First-principles data

an isolated slab with 6 metal-atom layers built from bulk ferroelectric Pca21 ZrO2 in the (100) orientation (polar along c, each face carrying 2 H2O per 26 Å² surface cell) was studied in r2SCAN+rVV10 (remark: not checked against measurements), where its cation layer 1–2 spacing change vs. bulk (layer 1 at surface, avg. of both sides) equals 0.8 %, its cation layer 2–3 spacing change vs. bulk (layer 1 at surface, avg. of both sides) equals 0.1 % and its cation layer 3–4 spacing change vs. bulk (layer 1 at surface, avg. of both sides) equals 0.1 %.
IrCp(CO) adsorbed on Si-terminated IrSi(011) (axes b < a < c) was studied in r2SCAN+rVV10//rev-vdW-DF2 (remark: the same calculation in rev-vdW-DF2 missed its lab check; some starts fell apart, so it may be short-lived), where its reaction energy to form it from solid iridium and gaseous CH4, H2O and H2 equals 7.19 eV.
An ordered alloy with C on 1 of 8 Al sites in AlN (P63mc) (wurtzite structure, neutral Al7CN8 cell of symmetry P3m1, in shear on (10-10) along [-12-10], other stresses relaxed) was studied in r2SCAN meta-GGA (remark: run without spin, though a magnetic state lies lower at the highest stress), where its volume strain εV under 19.2% applied shear strain equals -0.6 %, its volume strain εV under 21% applied shear strain equals -0.8 %, its volume strain εV under 22.8% applied shear strain equals -1.0 % and its volume strain εV under 24.5% applied shear strain equals -1.6 %.
Within RPBE//rev-vdW-DF2, the decomposition of surface-bound Si2 to 2 surface-bound silicon atoms on the Ru(0001) facet (remark: not checked against measurements; an adsorbate's atoms are at most weakly bonded to each other) is found to have a reaction energy for separately adsorbed reactants and products of -0.08 eV.
the gas-phase reaction Co(acac)2 + H2O → Co(OH)(acac) + Hacac (acac: acetylacetonato) was studied in ωB97M-V//PBE0-D3(BJ) (remark: not checked against measurements), where its enthalpy change of the reaction at 298 K equals 121.3 kJ/mol, its G(products) − G(reactants) at 298 K and 1 bar equals 101 kJ/mol, its G(products) − G(reactants) at 500 K and 1 bar equals 87 kJ/mol and its G(products) − G(reactants) at 700 K and 1 bar equals 72 kJ/mol.
Within B3LYP-D4/C-PCM, the first transition state in the aqueous oxidation of the Ge-Si bond of Ge(SiH3)(OH)2-SiH3 (a cluster model of SiGe) by H2O2 (2 further explicit waters, etchant at 1 mol/L, multistep oxidation; at this point: Si-O forms and 2 H transfers) is found to have a Ge(central)–Si(leaving) bond length of 2.419 Å and a modulus of the imaginary frequency ωi of 424 cm^-1.
K3Hg11 (Immm) (r2SCAN structure, axes a < b < c) was studied in LAK + Boltzmann transport with a constant mean free path (remark: the same calculation in r2SCAN missed its lab check; the mean Hall coefficient's sign depends on the scattering that is assumed), where its single-band carrier concentration at 295 K from the absolute value of the mean RH equals 5.20 ×10²² cm⁻³ and its Hall mobility per nanometre of carrier mean free path (T = 295 K) equals 0.394 cm² V⁻¹ s⁻¹.
an isolated slab with 6 metal-atom layers built from bulk ferroelectric Pca21 Hf0.5Zr0.5O2 in the (010) orientation (polarization along c, alternating Hf and Zr planes, 2 O per 27 Å² cell on each surface replaced by 2 F each) was studied in one-shot HSE06 on r2SCAN+rVV10 orbitals and geometries (remark: this method missed its lab check; it may have no barrier to the lower form; only metastable; the k-mesh can miss a band edge), where its mean bulk-based ionization potential (IP) of the top and bottom surfaces equals 8.52 eV.
Within PW6B95-D3(BJ)//ωB97X-D3(BJ), the pre-reaction complex of the gas-phase ligand exchange Co(CH2CHCH2)(CO)3 + AlH3 → CoH(CO)3 + AlH2(CH2CHCH2) (in the singlet electronic state) (remark: not checked against measurements) is found to have a relative enthalpy ΔH at 298 K (isolated reactants taken as zero) of -49.3 kJ/mol.
Ti-substituted Pca2₁ Hf0.5Zr0.5O2, 6.25% of cation sites (epitaxial constraint: polar phase (001), biaxial strain +3%, orientation of lowest energy for this phase, 1 SQS, Hf15Zr15Ti2O64) was studied in r2SCAN+rVV10 (remark: not checked against measurements), where its relative energy with respect to the ferroelectric Pca2_1 film equals -21.8 meV per formula unit.
Within ωB97M-V//ωB97X-D3(BJ), the gas-phase dissociative electron attachment e⁻ + Zr(MeCp)2(OMe) → Zr(MeCp)(OMe)⁻ + MeCp (remark: not checked against measurements; a ground state's spin is unsure) is found to have a thermochemical onset at 0 K of 4.08 eV.
the dissociative (e,2e) ionization of gas-phase WO(NH2) to NH2⁺ and neutral WO was studied in B2GP-PLYP-D3(BJ)//ωB97X-D3(BJ) (remark: not checked against measurements; a ground state's spin is unsure), where its thermochemical onset at 0 K equals 14.95 eV.
the gas-phase ion-pair formation e⁻ + Ta(allyl)Cl4 → TaCl4⁻ + allyl⁺ + e⁻ was studied in B2GP-PLYP-D3(BJ)//ωB97X-D3(BJ) (remark: not checked against measurements; a ground state's spin is unsure), where its thermochemical onset at 0 K equals 8.30 eV.
the gas-phase dissociation SiCl(NMe2)3 → Si(NMe2)3 + Cl was studied in ωB97M-V//ωB97X-D3(BJ) (remark: not checked against measurements), where its bond dissociation energy at 0 K equals 5.22 eV.
Within RPBE, monoclinic HfO2 (P21/c) (monoclinic baddeleyite phase, a < b < c, β = 100°, strained along the (001) normal, all other strain components zero) (remark: not checked against measurements) is found to have an ideal strength with lateral strains fixed at zero (first peak in true stress) of 11.3 GPa and an engineering tensile strain at peak stress of 5.6 %.
Within r2SCAN meta-GGA, an O atom (bonded to 1 In, 1 Ga and 1 Zn; 3.05 Å from the defect) at interstitial H (charge -1; as a hydroxyl; nearest metals In at 2.5 Å, In at 2.6 Å, Zn at 2.6 Å, Zn at 2.8 Å and In at 2.9 Å) in amorphous In-Ga-Zn-O (In:Ga:Zn = 1:1:2) (remark: not checked against measurements; a learned potential made the glass; metals trap two of the electrons, and in HSE06 such forms are almost never as stable as charge +1; without the cell's charged background, about 0.2 eV higher per unit of positive charge; with the core hole its sign may differ) is found to have an initial-state O 1s core-level shift (CLS) from the mean O binding energy in the defect-free film of -0.46 eV and an initial-state oxygen 1s core-electron binding energy minus that of the same atom without the defect of -0.14 eV.
The reaction Ru(EtCp)2 → C14H17Ru* + H* (by C-H scission, on the surface's metal atoms; Ru(EtCp)2 = bis(ethylcyclopentadienyl)ruthenium) at a full inhibitor layer of 1,2,4-triazole (bound by triazole → C2H2N3* + ½ H2; 5.6 per nm²) on pristine TiN(100) (simulation cell cross-section 1.78 nm²) was studied in r2SCAN+rVV10 (remark: not checked against measurements; from a constrained structure, not a true saddle), where its energy of the transition state with respect to the separated reactants equals 2.79 eV, its reaction barrier from the adsorbed state equals 3.80 eV and its inhibitor-induced shift in transition-state energy (inhibited minus uninhibited surface, each at its best site) equals 2.47 eV.
Within RPBE//rev-vdW-DF2, a (0 1 1) slab of orthorhombic Si2Ti (Fddd) (outer planes as cut: Ti2/Si2/Si2/Ti2 at depths of 0.0/1.0/2.0/3.0 Å, axes: 4.8 × 8.3 × 8.5 Å) (remark: not checked against measurements) is found to have a surface formation energy (at mid-range chemical potentials) of 2.50 J m-2.
Within r2SCAN + spin-orbit coupling + Boltzmann transport with a constant mean free path, L10 CdPd (r2SCAN-relaxed structure) (remark: not checked against measurements) is found to have a three-axis average of the transverse orbital MR at a field-mean free path product of 100 T nm of 0.80 %, a three-axis average of the transverse orbital MR at a field-mean free path product of 1000 T nm of 21 %, an orbital Δρ∥/ρ0 averaged over three axes at Bℓ = 100 T·nm of 0.13 % and an orbital Δρ∥/ρ0 averaged over three axes at Bℓ = 1000 T·nm of 3.0 %.
gaseous TiCp(OH)2 (name: (cyclopentadienyl)dihydroxotitanium) was studied in ωB97M-V//ωB97X-D3(BJ) (remark: a ground state's spin is unsure), where its Ti-centred 3d character of the orbital holding the additional electron in the structurally relaxed anion equals 82 %, its C-centred 2p character of the orbital holding the additional electron in the structurally relaxed anion equals 7 %, its residual weight of the relaxed anion's extra-electron orbital after projecting out the occupied free-atom shells equals 5 % and its root-mean-square radius of the excess electron's orbital at the optimized anion geometry equals 1.3 Å.
P occupying W sites at the (211) twin boundary of C11b WSi2 (solute concentration at the boundary of 1 atom/0.85 nm²) was studied in RPBE (remark: not checked against measurements), where its change in ideal work of separation per segregant atom, Rice-Wang thermodynamic model, segregant at its most favourable site on either fracture surface (negative if embrittling) equals -2.32 eV.
Within transition-state theory on rev-vdW-DF2//r2SCAN+rVV10, bis(acetylacetonato)dioxomolybdenum adsorbed on a full inhibitor layer of bis(dimethylamino)dimethylsilane (bound by SiMe2(NMe2)2 → SiC6H17N2* + ½ H2; 2.0 per nm²), less one molecule per cell, on bare Mo(110) slab (A = 1.54 nm², P = 10 Pa) (remark: not checked against measurements; with estimated vibrations) is found to have a log₁₀ of the equilibrium fractional surface coverage of the undissociated molecule at 250 °C, reactions excluded of 0.0.
An O atom (bonded to 3 In and 1 Zn; to 2 In and 1 Zn without the defect; 2.78 Å from the defect) at interstitial H (charge -1; as H on metal; nearest metals Zn at 1.7 Å, In at 1.9 Å, In at 2.6 Å, Zn at 2.7 Å and In at 3.0 Å) in amorphous In-Ga-Zn oxide (In:Ga:Zn = 2:1:1) was studied in LAK on r2SCAN geometries (remark: such values missed their lab check; a learned potential made the glass; usually not the lowest form at this charge), where its C_Q(¹⁷O) equals 3.31 MHz.
Within r2SCAN meta-GGA, a Ga atom (bonded to 4 O; 3.38 Å from the defect) at interstitial H (charge -1; as H on metal; nearest metals In at 1.7 Å, In at 2.1 Å, In at 3.1 Å, Ga at 3.2 Å and Ga at 3.4 Å) in amorphous In-Ga-Zn oxide (In:Ga:Zn = 4:1:1) (remark: such values missed their lab check; a learned potential made the glass; usually not the lowest form at this charge) is found to have a ⁷¹Ga NMR quadrupolar coupling parameter C_Q of 14.9 MHz and a η (EFG) of 0.44.